First-principles data

- monoclinic LaTaO4 (space group P21/c), -0.75% uniaxial strain along [100]: DFT-PBEsol energy relative to the unstrained cell 0.441 meV/atom, uniaxial stress, positive in tension -1.178 GPa
- La2MnFeO6 (lanthanum manganese iron oxide) (space group R-3), under uniaxial strain of +2% in the [0001] direction: PET-OMat-S (machine-learned potential) (remark: not the ground state) energy relative to the unstrained cell 2.959 meV/atom, uniaxial stress, positive in tension 3.813 GPa
- scheelite-type NaO4I (space group I41/a), +3% biaxial strain in (001), no Poisson relaxation: optB88-vdW energy relative to the unstrained cell 7.137 meV/atom, mean in-plane stress, positive in tension 2.319 GPa
- CrFeO3 (space group R-3), +2.4% uniaxial strain along [0001], other dimensions held: MACE-MPA-0 (machine-learned potential) energy relative to the unstrained cell 3.903 meV/atom, uniaxial stress, positive in tension 5.087 GPa
- tetragonal perovskite PbTiO3, under uniaxial strain of +0.8% in the [110] direction: PET-OMat-S (machine-learned potential) (remark: doubtful: it relaxed to a cell whose proportions differ from the given one's by over 8%) energy relative to the unstrained cell 0.424 meV/atom, uniaxial stress, positive in tension 1.267 GPa
- Ga3AlO6 (gallium aluminum oxide) (space group Cm), -3.6% axial strain along [010] at fixed cross-section: GFN1-xTB (tight binding) energy relative to the unstrained cell 10.50 meV/atom, uniaxial stress, positive in tension -8.709 GPa
- Hf3Zr3N4O6 (space group Cm), +3% axial strain along [010] at fixed cross-section: DFT-PBE energy relative to the unstrained cell 11.06 meV/atom, uniaxial stress, positive in tension 8.322 GPa
- InGaNAs (space group R3m), (11-20)-plane biaxial strain: -1%: DFT-PBEsol (remark: doubtful) energy relative to the unstrained cell 1.177 meV/atom
- Ta2Nb4AsP5 (space group Cm), -2% uniaxial strain along [010]: DFT-PBEsol energy relative to the unstrained cell 4.775 meV/atom, uniaxial stress, positive in tension -4.856 GPa
- PbCd4Se5 (lead cadmium selenide) (space group Imm2), (010)-plane biaxial strain: -0.75%: PET-OMAD-S (machine-learned potential) energy relative to the unstrained cell 0.366 meV/atom, mean in-plane stress, positive in tension -0.291 GPa
- PbCdTe2 (lead cadmium telluride) (space group R-3m), (0001)-plane biaxial strain: +1.5%: PET-OMat-S (machine-learned potential) energy relative to the unstrained cell 2.670 meV/atom, mean in-plane stress, positive in tension 0.845 GPa
- GaSbBr6, sheet, +3% biaxial strain in its plane: PET-MAD-S 1.6 (machine-learned potential) energy relative to the unstrained cell 7.462 meV/atom, mean in-plane stress, positive in tension 0.756 N/m
- Ta6NbC7 (tantalum niobium carbide) (space group Immm), (010)-plane biaxial strain: +2%: PET-OMat-S (machine-learned potential) energy relative to the unstrained cell 18.71 meV/atom, mean in-plane stress, positive in tension 12.67 GPa
- Nb2AsP (space group Pc), (001)-plane biaxial strain: +1.5%: MACE-MPA-0 (machine-learned potential) energy relative to the unstrained cell 7.922 meV/atom, mean in-plane stress, positive in tension 4.971 GPa
- Li2CoRhO4 (lithium cobalt rhodium oxide) (space group C2/m), (100)-plane biaxial strain: -1.5%: DFT (LDA) (remark: doubtful: it includes the strain energy of another functional's geometry) energy relative to the unstrained cell -8.109 meV/atom
- Zn2SSe (space group P3m1), (0001)-plane biaxial strain: -0.75%: DFT (LDA) energy relative to the unstrained cell 1.226 meV/atom, mean in-plane stress, positive in tension -1.183 GPa
- CdMg3O4 (space group Cm), +1.8% shear strain between [010] and [001]: MACE-MPA-0 (machine-learned potential) energy relative to the unstrained cell 0.427 meV/atom, shear stress 0.576 GPa
- AgNiAsCl (space group R3m), (0001)-plane biaxial strain: +1.5%: PET-MAD-S 1.6 (machine-learned potential) energy relative to the unstrained cell 2.554 meV/atom, mean in-plane stress, positive in tension 1.457 GPa
- Ga2NAs (space group Cm), +1% biaxial strain in the (001) plane, other dimensions held: MACE-MPA-0 (machine-learned potential) energy relative to the unstrained cell 1.499 meV/atom, mean in-plane stress, positive in tension 1.374 GPa
- MgZnO2 (magnesium zinc oxide) (space group Pm), +1% biaxial strain in (001), no Poisson relaxation: rigid-ion Morse (force field) energy relative to the unstrained cell 2.416 meV/atom, mean in-plane stress, positive in tension 4.083 GPa
- Ge3SiO8 (space group Cmmm), +1% biaxial strain in the (100) plane: rigid-ion Morse (force field) energy relative to the unstrained cell 3.374 meV/atom, mean in-plane stress, positive in tension 5.816 GPa
- α-WO3 (space group P4/nmm), (100)-plane biaxial strain: -0.5%: PBE+SOC (remark: doubtful: it includes the strain energy of another functional's geometry) energy relative to the unstrained cell 2.756 meV/atom
- Y2Ni2BiSb (yttrium nickel bismuth antimonide) (space group R3m), (0001)-plane biaxial strain: -1.5%: PET-OMat-S (machine-learned potential) energy relative to the unstrained cell 5.362 meV/atom, mean in-plane stress, positive in tension -2.602 GPa
- InGaSSe, atomically thin sheet, +1% in-plane biaxial strain: PET-OMat-S (machine-learned potential) energy relative to the unstrained cell 1.462 meV/atom, mean in-plane stress, positive in tension 0.709 N/m